Simulation summary

1. Al3P2As in P3m1: GFN1-xTB (tight binding) mean atomic volume 21.5 Å³/atom